{"compound": "Zn4Sb2Te3", "space_group": "P-4", "method": "r²SCAN+rVV10", "theoretical density [g cm⁻³]": 5.53, "cohesive energy per atom [eV per atom]": 2.54}
{"compound": "Tb4Hf3O12", "space_group": "P-1", "method": "r²SCAN", "theoretical density [g cm⁻³]": 9.06, "energy above the lowest-energy combination of other phases [meV per atom]": 13}
{"compound": "Ca4SnO5", "space_group": "I4/m", "method": "r²SCAN+rVV10", "theoretical density [g cm⁻³]": 4.19, "energy above the lowest-energy combination of other phases [meV per atom]": 160, "cohesive energy per atom [eV per atom]": 5.45}
{"compound": "ZnBe2Pt2", "space_group": "#71", "system": "NM calculation", "method": "r²SCAN", "theoretical density [g cm⁻³]": 12.60, "cohesive energy per atom [eV per atom]": 4.65, "Fermi-level density of states [per eV per atom]": 0.195}
{"compound": "Al3Re2W2", "space_group": "#139", "method": "r²SCAN", "theoretical density [g cm⁻³]": 13.27, "energy above the lowest-energy combination of other phases [meV per atom]": 62, "cohesive energy per atom [eV per atom]": 6.19, "Fermi-level density of states [per eV per atom]": 0.25}
{"compound": "Ba3ZnTa2O9", "space_group": "P-3m1", "measured": "density 7.944 g/cm³ (perovskite, theoretical density from lattice constants)", "method": "r²SCAN", "theoretical density [g cm⁻³]": 7.92, "energy above the lowest-energy combination of other phases [meV per atom]": -45, "cohesive energy per atom [eV per atom]": 6.38}
{"compound": "Bi4Ra3O12", "space_group": "#123", "method": "r²SCAN", "theoretical density [g cm⁻³]": 8.82, "energy above the lowest-energy combination of other phases [meV per atom]": 25, "cohesive energy per atom [eV per atom]": 4.20, "Fermi-level density of states [per eV per atom]": 0.08}
{"compound": "MoWCuO7", "space_group": "#5", "method": "r²SCAN", "theoretical density [g cm⁻³]": 5.72, "energy above the lowest-energy combination of other phases [meV per atom]": 53, "cohesive energy per atom [eV per atom]": 5.60}
{"compound": "CoZnS2", "space_group": "#160", "method": "r²SCAN+rVV10", "theoretical density [g cm⁻³]": 4.20, "energy above the lowest-energy combination of other phases [meV per atom]": 23, "cohesive energy per atom [eV per atom]": 3.92}
{"compound": "NbSiB", "space_group": "Cmcm", "method": "r²SCAN", "theoretical density [g cm⁻³]": 6.18, "energy above the lowest-energy combination of other phases [meV per atom]": 39, "Fermi-level density of states [per eV per atom]": 0.23}
{"compound": "Bi2CaBa2", "space_group": "#122", "method": "r²SCAN+rVV10", "theoretical density [g cm⁻³]": 5.87, "energy above the lowest-energy combination of other phases [meV per atom]": 62, "cohesive energy per atom [eV per atom]": 3.44, "Fermi-level density of states [per eV per atom]": 0.01}
{"compound": "PdK2P2", "space_group": "#63", "measured": "density 3.142 g/cm³ (K2PdAs2 type, X-ray)", "method": "r²SCAN+rVV10", "theoretical density [g cm⁻³]": 3.19, "energy above the lowest-energy combination of other phases [meV per atom]": -64, "cohesive energy per atom [eV per atom]": 3.30}
{"compound": "Na4ZnP2", "space_group": "R-3m", "method": "r²SCAN", "theoretical density [g cm⁻³]": 2.09, "energy above the lowest-energy combination of other phases [meV per atom]": 7, "cohesive energy per atom [eV per atom]": 2.31}
{"compound": "FeYb2H6", "space_group": "#225", "method": "r²SCAN", "theoretical density [g cm⁻³]": 8.25, "energy above the lowest-energy combination of other phases [meV per atom]": -72, "cohesive energy per atom [eV per atom]": 3.13}
{"compound": "WTe3O9", "space_group": "#173", "method": "r²SCAN+rVV10", "theoretical density [g cm⁻³]": 6.58, "energy above the lowest-energy combination of other phases [meV per atom]": 57, "cohesive energy per atom [eV per atom]": 4.62}
{"compound": "PaAsTe", "space_group": "P4/nmm", "method": "r²SCAN+D4", "theoretical density [g cm⁻³]": 9.35, "Fermi-level density of states [per eV per atom]": 0.732}
{"compound": "TaHfN2", "space_group": "#194", "method": "r²SCAN", "theoretical density [g cm⁻³]": 14.56, "energy above the lowest-energy combination of other phases [meV per atom]": 171, "cohesive energy per atom [eV per atom]": 7.44, "Fermi-level density of states [per eV per atom]": 0.45}
{"compound": "Pd2Zr4N", "space_group": "#227", "method": "r²SCAN", "theoretical density [g cm⁻³]": 8.08, "energy above the lowest-energy combination of other phases [meV per atom]": 0, "cohesive energy per atom [eV per atom]": 6.12, "Fermi-level density of states [per eV per atom]": 0.64}
{"compound": "ZnMgSrSb2", "space_group": "#156", "method": "r²SCAN", "theoretical density [g cm⁻³]": 4.86, "energy above the lowest-energy combination of other phases [meV per atom]": 7, "cohesive energy per atom [eV per atom]": 2.78}
{"compound": "PdMgF6", "space_group": "#201", "measured": "PdMgF6 (LiSbF6 type, R-3): density 4.21 g/cm³ (X-ray)", "method": "LDA", "theoretical density [g cm⁻³]": 4.20, "energy above the lowest-energy combination of other phases [meV per atom]": 18}
{"compound": "Ga2Ni2CoGe", "space_group": "#65", "method": "r²SCAN", "theoretical density [g cm⁻³]": 7.80, "energy above the lowest-energy combination of other phases [meV per atom]": 49, "cohesive energy per atom [eV per atom]": 4.17, "Fermi-level density of states [per eV per atom]": 0.40}
{"compound": "NiCo2Fe", "space_group": "#123", "method": "r²SCAN", "theoretical density [g cm⁻³]": 8.81, "energy above the lowest-energy combination of other phases [meV per atom]": 66, "cohesive energy per atom [eV per atom]": 4.75, "Fermi-level density of states [per eV per atom]": 0.71}
{"compound": "YCa2C6", "space_group": "#12", "method": "r²SCAN", "theoretical density [g cm⁻³]": 2.96, "energy above the lowest-energy combination of other phases [meV per atom]": 75, "cohesive energy per atom [eV per atom]": 6.21, "Fermi-level density of states [per eV per atom]": 0.11}
{"compound": "ScAlBr4Cl2", "space_group": "C2", "method": "r²SCAN+rVV10", "theoretical density [g cm⁻³]": 3.50, "energy above the lowest-energy combination of other phases [meV per atom]": 26, "cohesive energy per atom [eV per atom]": 3.84}
{"compound": "Cs2PtSn12", "space_group": "Fm-3", "method": "r²SCAN", "theoretical density [g cm⁻³]": 4.51, "energy above the lowest-energy combination of other phases [meV per atom]": 169, "cohesive energy per atom [eV per atom]": 3.13}
{"compound": "Ni6Dy3CaP6O2", "space_group": "#99", "method": "LDA", "theoretical density [g cm⁻³]": 7.47, "energy above the lowest-energy combination of other phases [meV per atom]": 28, "Fermi-level density of states [per eV per atom]": 0.42}
{"compound": "PtMgSi6", "space_group": "#148", "method": "r²SCAN", "theoretical density [g cm⁻³]": 4.80, "cohesive energy per atom [eV per atom]": 4.59}
{"compound": "W3V2O14", "space_group": "#13", "method": "r²SCAN+U", "theoretical density [g cm⁻³]": 5.60, "energy above the lowest-energy combination of other phases [meV per atom]": 38}
{"compound": "Mg2InSbSe2", "space_group": "Imm2", "method": "r²SCAN", "theoretical density [g cm⁻³]": 4.14, "energy above the lowest-energy combination of other phases [meV per atom]": 139, "cohesive energy per atom [eV per atom]": 3.16}
{"compound": "TiSnF6", "space_group": "C2", "method": "PBEsol", "theoretical density [g cm⁻³]": 3.81, "energy above the lowest-energy combination of other phases [meV per atom]": 9}
{"compound": "TiAlN2", "space_group": "#166", "method": "r²SCAN+rVV10", "theoretical density [g cm⁻³]": 4.81, "energy above the lowest-energy combination of other phases [meV per atom]": 207, "cohesive energy per atom [eV per atom]": 6.21, "Fermi-level density of states [per eV per atom]": 0.32}
{"compound": "CrBe19O20", "space_group": "#115", "method": "r²SCAN+U", "theoretical density [g cm⁻³]": 3.20, "energy above the lowest-energy combination of other phases [meV per atom]": 19}